Calculated properties

Within r²SCAN+U, Cr$_{2}$MnF$_{8}$ (I$\bar{4}$2m, #121) is found to have a 298 K rms displacement ⟨u_c²⟩^(1/2) of manganese atoms of 0.101 angstrom, a square root of the mean-square displacement (MSD) of Mn along an axis normal to c at 298 K of 0.082 angstrom, a 298 K rms displacement ⟨u_c²⟩^(1/2) of chromium atoms of 0.077 angstrom, a square root of the mean-square displacement (MSD) of Cr along an axis normal to c at 298 K of 0.066 angstrom, a 298 K rms displacement ⟨u_c²⟩^(1/2) of fluorine atoms of 0.097 angstrom and a square root of the mean-square displacement (MSD) of F along an axis normal to c at 298 K of 0.103 angstrom.
monoclinic Li2MnSnS4 (Pc) was studied in r²SCAN, where its square root of the a-axis mean-square displacement of Li at 298 K equals 0.152 angstrom, its u$_{rms}$(Li) along b at 298 K equals 0.148 angstrom, its 298 K rms displacement ⟨u_c²⟩^(1/2) of lithium atoms equals 0.148 angstrom, its square root of the a-axis mean-square displacement of Mn at 298 K equals 0.124 angstrom, its u$_{rms}$(Mn) along b at 298 K equals 0.119 angstrom and its 298 K rms displacement ⟨u_c²⟩^(1/2) of manganese atoms equals 0.125 angstrom.
AuGeAs (C2, #5) was studied in r²SCAN, where its square root of the a-axis mean-square displacement of As at 298 K equals 0.093 angstrom, its u$_{rms}$(As) along b at 298 K equals 0.073 angstrom and its 298 K rms displacement ⟨u_c²⟩^(1/2) of arsenic atoms equals 0.071 angstrom.
Cu2ZnSnSe3S (Cm) was studied in r²SCAN, where its square root of the a-axis mean-square displacement of Cu at 298 K equals 0.132 angstrom, its u$_{rms}$(Cu) along b at 298 K equals 0.128 angstrom, its 298 K rms displacement ⟨u_c²⟩^(1/2) of copper atoms equals 0.134 angstrom, its square root of the a-axis mean-square displacement of Zn at 298 K equals 0.114 angstrom, its u$_{rms}$(Zn) along b at 298 K equals 0.114 angstrom and its 298 K rms displacement ⟨u_c²⟩^(1/2) of zinc atoms equals 0.113 angstrom.
SnP$_{2}$O$_{7}$ (tin(IV) pyrophosphate) (P2$_{1}$/c, #14) was studied in r²SCAN, where its square root of the a-axis mean-square displacement of O at 298 K equals 0.101 angstrom, its u$_{rms}$(O) along b at 298 K equals 0.099 angstrom and its 298 K rms displacement ⟨u_c²⟩^(1/2) of oxygen atoms equals 0.101 angstrom.
AlYSe$_{3}$ (Cmc2$_{1}$, #36) was studied in r²SCAN+rVV10, where its square root of the a-axis mean-square displacement of Se at 298 K equals 0.104 angstrom, its u$_{rms}$(Se) along b at 298 K equals 0.123 angstrom and its 298 K rms displacement ⟨u_c²⟩^(1/2) of selenium atoms equals 0.110 angstrom.
VCsP$_{2}$S$_{7}$ (C2, #5) was studied in r²SCAN, where its square root of the a-axis mean-square displacement of Cs at 298 K equals 0.168 angstrom, its u$_{rms}$(Cs) along b at 298 K equals 0.277 angstrom, its 298 K rms displacement ⟨u_c²⟩^(1/2) of cesium atoms equals 0.164 angstrom, its square root of the a-axis mean-square displacement of V at 298 K equals 0.108 angstrom, its u$_{rms}$(V) along b at 298 K equals 0.116 angstrom and its 298 K rms displacement ⟨u_c²⟩^(1/2) of vanadium atoms equals 0.154 angstrom.
MgCdSe2 (P3m1) was studied in r²SCAN+rVV10, where its 298 K rms displacement ⟨u_c²⟩^(1/2) of magnesium atoms equals 0.138 angstrom, its square root of the mean-square displacement (MSD) of Mg along an axis normal to c at 298 K equals 0.128 angstrom, its 298 K rms displacement ⟨u_c²⟩^(1/2) of cadmium atoms equals 0.147 angstrom, its square root of the mean-square displacement (MSD) of Cd along an axis normal to c at 298 K equals 0.143 angstrom, its 298 K rms displacement ⟨u_c²⟩^(1/2) of selenium atoms equals 0.127 angstrom and its square root of the mean-square displacement (MSD) of Se along an axis normal to c at 298 K equals 0.125 angstrom.
Within r²SCAN, BaGa$_{2}$O$_{4}$ (barium gallate) (Cc, #9) is found to have a square root of the a-axis mean-square displacement of Ba at 298 K of 0.106 angstrom, a u$_{rms}$(Ba) along b at 298 K of 0.122 angstrom, a 298 K rms displacement ⟨u_c²⟩^(1/2) of barium atoms of 0.087 angstrom, a square root of the a-axis mean-square displacement of Ga at 298 K of 0.092 angstrom, a u$_{rms}$(Ga) along b at 298 K of 0.088 angstrom and a 298 K rms displacement ⟨u_c²⟩^(1/2) of gallium atoms of 0.083 angstrom.
Within r²SCAN, CuAg$_{2}$PO$_{4}$ (P1, #1) is found to have a square root of the a-axis mean-square displacement of Ag at 298 K of 0.128 angstrom, a u$_{rms}$(Ag) along b at 298 K of 0.134 angstrom, a 298 K rms displacement ⟨u_c²⟩^(1/2) of silver atoms of 0.137 angstrom, a square root of the a-axis mean-square displacement of Cu at 298 K of 0.107 angstrom, a u$_{rms}$(Cu) along b at 298 K of 0.110 angstrom and a 298 K rms displacement ⟨u_c²⟩^(1/2) of copper atoms of 0.121 angstrom.
ZnAgPS$_{4}$ (I$\bar{4}$, #82) was studied in r²SCAN, where its 298 K rms displacement ⟨u_c²⟩^(1/2) of sulfur atoms equals 0.130 angstrom and its square root of the mean-square displacement (MSD) of S along an axis normal to c at 298 K equals 0.112 angstrom.
Within r²SCAN+rVV10, Ge(BF4)2 (C2) is found to have a square root of the a-axis mean-square displacement of F at 298 K of 0.143 angstrom, a u$_{rms}$(F) along b at 298 K of 0.141 angstrom and a 298 K rms displacement ⟨u_c²⟩^(1/2) of fluorine atoms of 0.153 angstrom.
SrCl2·6H2O (P321) was studied in r²SCAN+rVV10, where its 298 K rms displacement ⟨u_c²⟩^(1/2) of strontium atoms equals 0.107 angstrom, its square root of the mean-square displacement (MSD) of Sr along an axis normal to c at 298 K equals 0.126 angstrom, its 298 K rms displacement ⟨u_c²⟩^(1/2) of oxygen atoms equals 0.172 angstrom, its square root of the mean-square displacement (MSD) of O along an axis normal to c at 298 K equals 0.146 angstrom, its 298 K rms displacement ⟨u_c²⟩^(1/2) of hydrogen atoms equals 0.233 angstrom and its square root of the mean-square displacement (MSD) of H along an axis normal to c at 298 K equals 0.195 angstrom.
NiInGaF6 (P312) was studied in r²SCAN+U, where its 298 K rms displacement ⟨u_c²⟩^(1/2) of fluorine atoms equals 0.153 angstrom and its square root of the mean-square displacement (MSD) of F along an axis normal to c at 298 K equals 0.130 angstrom.
Within r²SCAN, SrGeS2 (Pmc21) is found to have a square root of the a-axis mean-square displacement of Sr at 298 K of 0.091 angstrom, a u$_{rms}$(Sr) along b at 298 K of 0.094 angstrom, a 298 K rms displacement ⟨u_c²⟩^(1/2) of strontium atoms of 0.113 angstrom, a square root of the a-axis mean-square displacement of Ge at 298 K of 0.112 angstrom, a u$_{rms}$(Ge) along b at 298 K of 0.115 angstrom and a 298 K rms displacement ⟨u_c²⟩^(1/2) of germanium atoms of 0.091 angstrom.
ordered Sn$_{0.5}$Ge$_{0.5}$Te (R3m, #160) was studied in r²SCAN+rVV10, where its 298 K rms displacement ⟨u_c²⟩^(1/2) of tin atoms equals 0.134 angstrom, its square root of the mean-square displacement (MSD) of Sn along an axis normal to c at 298 K equals 0.128 angstrom, its 298 K rms displacement ⟨u_c²⟩^(1/2) of germanium atoms equals 0.131 angstrom, its square root of the mean-square displacement (MSD) of Ge along an axis normal to c at 298 K equals 0.122 angstrom, its 298 K rms displacement ⟨u_c²⟩^(1/2) of tellurium atoms equals 0.138 angstrom and its square root of the mean-square displacement (MSD) of Te along an axis normal to c at 298 K equals 0.112 angstrom.
SnAg$_{2}$SrS$_{4}$ (I222, #23) was studied in r²SCAN, where its square root of the a-axis mean-square displacement of Sn at 298 K equals 0.100 angstrom, its u$_{rms}$(Sn) along b at 298 K equals 0.112 angstrom, its 298 K rms displacement ⟨u_c²⟩^(1/2) of tin atoms equals 0.106 angstrom, its square root of the a-axis mean-square displacement of S at 298 K equals 0.115 angstrom, its u$_{rms}$(S) along b at 298 K equals 0.121 angstrom and its 298 K rms displacement ⟨u_c²⟩^(1/2) of sulfur atoms equals 0.131 angstrom.
Ag$_{2}$BaGeSe$_{3}$S (P1, #1) was studied in r²SCAN+rVV10, where its square root of the a-axis mean-square displacement of Ge at 298 K equals 0.102 angstrom, its u$_{rms}$(Ge) along b at 298 K equals 0.105 angstrom, its 298 K rms displacement ⟨u_c²⟩^(1/2) of germanium atoms equals 0.103 angstrom, its square root of the a-axis mean-square displacement of Se at 298 K equals 0.121 angstrom, its u$_{rms}$(Se) along b at 298 K equals 0.118 angstrom and its 298 K rms displacement ⟨u_c²⟩^(1/2) of selenium atoms equals 0.118 angstrom.
Within r²SCAN+rVV10, CdS (cadmium sulfide) (R3m, #160) is found to have a 298 K rms displacement ⟨u_c²⟩^(1/2) of cadmium atoms of 0.144 angstrom, a square root of the mean-square displacement (MSD) of Cd along an axis normal to c at 298 K of 0.137 angstrom, a 298 K rms displacement ⟨u_c²⟩^(1/2) of sulfur atoms of 0.128 angstrom and a square root of the mean-square displacement (MSD) of S along an axis normal to c at 298 K of 0.124 angstrom.
Within r²SCAN, SrCaN4 (C2) is found to have a square root of the a-axis mean-square displacement of Sr at 298 K of 0.083 angstrom, a u$_{rms}$(Sr) along b at 298 K of 0.081 angstrom, a 298 K rms displacement ⟨u_c²⟩^(1/2) of strontium atoms of 0.086 angstrom, a square root of the a-axis mean-square displacement of Ca at 298 K of 0.093 angstrom, a u$_{rms}$(Ca) along b at 298 K of 0.095 angstrom and a 298 K rms displacement ⟨u_c²⟩^(1/2) of calcium atoms of 0.088 angstrom.
In$_{2}$Ag$_{2}$GeO$_{6}$ (C2/m, #12) was studied in r²SCAN, where its square root of the a-axis mean-square displacement of Ag at 298 K equals 0.161 angstrom, its u$_{rms}$(Ag) along b at 298 K equals 0.123 angstrom, its 298 K rms displacement ⟨u_c²⟩^(1/2) of silver atoms equals 0.091 angstrom, its square root of the a-axis mean-square displacement of In at 298 K equals 0.065 angstrom, its u$_{rms}$(In) along b at 298 K equals 0.065 angstrom and its 298 K rms displacement ⟨u_c²⟩^(1/2) of indium atoms equals 0.108 angstrom.
MgAg$_{2}$SiSe$_{3}$S (Cm, #8) was studied in r²SCAN, where its square root of the a-axis mean-square displacement of Si at 298 K equals 0.104 angstrom, its u$_{rms}$(Si) along b at 298 K equals 0.106 angstrom, its 298 K rms displacement ⟨u_c²⟩^(1/2) of silicon atoms equals 0.107 angstrom, its square root of the a-axis mean-square displacement of Se at 298 K equals 0.140 angstrom, its u$_{rms}$(Se) along b at 298 K equals 0.129 angstrom and its 298 K rms displacement ⟨u_c²⟩^(1/2) of selenium atoms equals 0.133 angstrom.
Na$_{3}$YC$_{3}$O$_{9}$ (Ama2, #40) was studied in r²SCAN, where its square root of the a-axis mean-square displacement of Na at 298 K equals 0.131 angstrom, its u$_{rms}$(Na) along b at 298 K equals 0.097 angstrom, its 298 K rms displacement ⟨u_c²⟩^(1/2) of sodium atoms equals 0.124 angstrom, its square root of the a-axis mean-square displacement of Y at 298 K equals 0.076 angstrom, its u$_{rms}$(Y) along b at 298 K equals 0.072 angstrom and its 298 K rms displacement ⟨u_c²⟩^(1/2) of yttrium atoms equals 0.079 angstrom.
Within r²SCAN, Ag2CdZn3Ga2S8 (P1) is found to have a square root of the a-axis mean-square displacement of Zn at 298 K of 0.110 angstrom, a u$_{rms}$(Zn) along b at 298 K of 0.112 angstrom, a 298 K rms displacement ⟨u_c²⟩^(1/2) of zinc atoms of 0.111 angstrom, a square root of the a-axis mean-square displacement of Ga at 298 K of 0.096 angstrom, a u$_{rms}$(Ga) along b at 298 K of 0.096 angstrom and a 298 K rms displacement ⟨u_c²⟩^(1/2) of gallium atoms of 0.099 angstrom.
Au$_{2}$BaGeS$_{4}$ (C222$_{1}$, #20) was studied in r²SCAN, where its square root of the a-axis mean-square displacement of Ba at 298 K equals 0.160 angstrom, its u$_{rms}$(Ba) along b at 298 K equals 0.130 angstrom, its 298 K rms displacement ⟨u_c²⟩^(1/2) of barium atoms equals 0.140 angstrom, its square root of the a-axis mean-square displacement of Au at 298 K equals 0.111 angstrom, its u$_{rms}$(Au) along b at 298 K equals 0.135 angstrom and its 298 K rms displacement ⟨u_c²⟩^(1/2) of gold atoms equals 0.140 angstrom.
Within r²SCAN+rVV10, CdSbP (C2, #5) is found to have a square root of the a-axis mean-square displacement of P at 298 K of 0.100 angstrom, a u$_{rms}$(P) along b at 298 K of 0.103 angstrom and a 298 K rms displacement ⟨u_c²⟩^(1/2) of phosphorus atoms of 0.096 angstrom.
Within r²SCAN+U, MnSO4·H2O (C2/c) is found to have a square root of the a-axis mean-square displacement of S at 298 K of 0.083 angstrom, a u$_{rms}$(S) along b at 298 K of 0.093 angstrom, a 298 K rms displacement ⟨u_c²⟩^(1/2) of sulfur atoms of 0.097 angstrom, a square root of the a-axis mean-square displacement of O at 298 K of 0.108 angstrom, a u$_{rms}$(O) along b at 298 K of 0.131 angstrom and a 298 K rms displacement ⟨u_c²⟩^(1/2) of oxygen atoms of 0.132 angstrom.
CdAg$_{2}$SiTe$_{2}$Se$_{2}$ (Fmm2, #42) was studied in r²SCAN+rVV10, where its square root of the a-axis mean-square displacement of Si at 298 K equals 0.114 angstrom, its u$_{rms}$(Si) along b at 298 K equals 0.114 angstrom, its 298 K rms displacement ⟨u_c²⟩^(1/2) of silicon atoms equals 0.114 angstrom, its square root of the a-axis mean-square displacement of Te at 298 K equals 0.183 angstrom, its u$_{rms}$(Te) along b at 298 K equals 0.124 angstrom and its 298 K rms displacement ⟨u_c²⟩^(1/2) of tellurium atoms equals 0.136 angstrom.
Within r²SCAN+rVV10, SnInTe (R$\bar{3}$m, #166) is found to have a 298 K rms displacement ⟨u_c²⟩^(1/2) of indium atoms of 0.149 angstrom, a 298 K rms displacement ⟨u_c²⟩^(1/2) of tin atoms of 0.144 angstrom, a square root of the mean-square displacement (MSD) of Sn along an axis normal to c at 298 K of 0.147 angstrom and a 298 K rms displacement ⟨u_c²⟩^(1/2) of tellurium atoms of 0.147 angstrom.
Within r²SCAN, IrSrTeO$_{6}$ (P312, #149) is found to have a 298 K rms displacement ⟨u_c²⟩^(1/2) of oxygen atoms of 0.096 angstrom and a square root of the mean-square displacement (MSD) of O along an axis normal to c at 298 K of 0.088 angstrom.
Within r²SCAN+rVV10, ordered Mg$_{0.5}$Hg$_{0.5}$Se (P3m1, #156) is found to have a 298 K rms displacement ⟨u_c²⟩^(1/2) of magnesium atoms of 0.158 angstrom, a square root of the mean-square displacement (MSD) of Mg along an axis normal to c at 298 K of 0.138 angstrom, a 298 K rms displacement ⟨u_c²⟩^(1/2) of mercury atoms of 0.208 angstrom, a square root of the mean-square displacement (MSD) of Hg along an axis normal to c at 298 K of 0.200 angstrom, a 298 K rms displacement ⟨u_c²⟩^(1/2) of selenium atoms of 0.150 angstrom and a square root of the mean-square displacement (MSD) of Se along an axis normal to c at 298 K of 0.145 angstrom.
MnP$_{2}$O$_{7}$ (P$\bar{1}$, #2) was studied in r²SCAN+U, where its square root of the a-axis mean-square displacement of Mn at 298 K equals 0.057 angstrom, its u$_{rms}$(Mn) along b at 298 K equals 0.061 angstrom, its 298 K rms displacement ⟨u_c²⟩^(1/2) of manganese atoms equals 0.060 angstrom, its square root of the a-axis mean-square displacement of P at 298 K equals 0.061 angstrom, its u$_{rms}$(P) along b at 298 K equals 0.065 angstrom and its 298 K rms displacement ⟨u_c²⟩^(1/2) of phosphorus atoms equals 0.065 angstrom.